Calculated properties

Be2TeSe in P-4m2; r2SCAN; static dielectric constant 8
GeO₈Si₂Zr in P2/m, #10; PBEsol; static dielectric constant 18
MgO₄Sr in P2₁/c, #14; PBEsol; static dielectric constant 11
LiBiS2 in R-3m; r2SCAN; static dielectric constant 183
Li₃PS₂Se₂ in Fmm2, #42; LDA; static dielectric constant 8
LiS in P63/mmc; PBE (remark: doubtful); static dielectric constant 13
AsLi₄P₃Zn₄ in P4̄3m, #215; PBE (remark: doubtful); static dielectric constant 17
GeHfO₈TiZr in P2, #3; PBE; static dielectric constant 19